Compound, Symmetry, Functional, Result
AgGeTe3, No. 9, r2SCAN+rVV10, "band centre from the valence band top (filled shells, Te 5s) -11.08 eV; electrons per atom (filled shells, Te 5p) 4.2; band centre from the valence band top (filled shells, Te 5p) -2.67 eV"
Ag2Sn3Se4, C2/m, r2SCAN+rVV10, "band centre from the valence band top (filled shells, Se 4p) -3.10 eV"
Tl5I2Cl3, No. 12, r2SCAN+rVV10, "band centre from the valence band top (filled shells, Cl 3p) -2.45 eV"
CrSbS3, No. 62, r2SCAN+rVV10, "band centre from the valence band top (filled shells, S 3p) -3.16 eV"
C8H8Cl2Pt, No. 14, r2SCAN+rVV10, "band centre from the valence band top (filled shells, Cl 3p) -1.82 eV"
KNa2CeI6, No. 146, r2SCAN+U, "band centre from the valence band top (filled shells, I 5p) -1.39 eV"
Rb2SrYbAs2, No. 115, r2SCAN+rVV10, "band centre from the valence band top (filled shells, As 4s) -10.33 eV; electrons per atom (filled shells, As 4p) 4.5; band centre from the valence band top (filled shells, As 4p) -2.24 eV"
RbAgZrTe2S, No. 11, r2SCAN+rVV10, "band centre from the valence band top (filled shells, Te 5s) -11.33 eV; electrons per atom (filled shells, Te 5p) 4.7; band centre from the valence band top (filled shells, Te 5p) -2.71 eV; electrons per atom (filled shells, S 3p) 4.7; band centre from the valence band top (filled shells, S 3p) -3.93 eV"
BeSnAsP, No. 24, r2SCAN, "band centre from the valence band top (filled shells, As 4p) -3.00 eV; electrons per atom (filled shells, P 3p) 3.6; band centre from the valence band top (filled shells, P 3p) -3.22 eV"
Cu2CdSiTe2Se2, No. 42, r2SCAN+rVV10, "band centre from the valence band top (filled shells, Te 5s) -11.77 eV; electrons per atom (filled shells, Te 5p) 4.6; band centre from the valence band top (filled shells, Te 5p) -3.27 eV; electrons per atom (filled shells, Se 4p) 4.8; band centre from the valence band top (filled shells, Se 4p) -3.88 eV"
K2Yb2BiP, No. 99, r2SCAN+rVV10, "band centre from the valence band top (filled shells, Bi 6s) -10.84 eV; electrons per atom (filled shells, Bi 6p) 4.1; band centre from the valence band top (filled shells, Bi 6p) -2.20 eV; electrons per atom (filled shells, P 3p) 4.1; band centre from the valence band top (filled shells, P 3p) -2.62 eV"
K2TlCrBr6, P21/c, r2SCAN+U+rVV10, "band centre from the valence band top (filled shells, Cr 3d) -2.36 eV; electrons per atom (filled shells, Br 4p) 5.5; band centre from the valence band top (filled shells, Br 4p) -1.73 eV"
ThH2Cl2, No. 166, r2SCAN+rVV10, "band centre from the valence band top (filled shells, Cl 3p) -2.09 eV"
Ba4Ge3S9Cl2, No. 173, r2SCAN+rVV10, "band centre from the valence band top (filled shells, S 3p) -1.46 eV; electrons per atom (filled shells, Cl 3p) 5.8; band centre from the valence band top (filled shells, Cl 3p) -2.34 eV"
Ac2PH2Br, No. 164, r2SCAN, "band centre from the valence band top (filled shells, H 1s) -2.22 eV; electrons per atom (filled shells, Br 4p) 5.3; band centre from the valence band top (filled shells, Br 4p) -4.10 eV"
KTlAgBr5, No. 15, r2SCAN+rVV10, "band centre from the valence band top (filled shells, Ag 4d) -2.42 eV; electrons per atom (filled shells, Br 4p) 5.4; band centre from the valence band top (filled shells, Br 4p) -2.60 eV"